First-principles data

## unsupported 6-cation-layer Hf0.5Zr0.5O2 (001) slab cleaved from the monoclinic P21/c phase, alternate Hf and Zr planes, 2×1 cell, no passivation, 2 Ga for Hf and 1 V_O per 53 Å² of cell area, dopants in the topmost cation layer of the face with the lower vacuum level before doping
r2SCAN on r2SCAN+rVV10 geometries results
remark: not checked against measurements
dopant solution energy per Ga atom, β-Ga2O3 consumed and monoclinic HfO2 released: -0.151 eV per Ga
vacuum-level shift on doping at the face where the level was initially higher minus that at the face where it was initially lower: -0.49 eV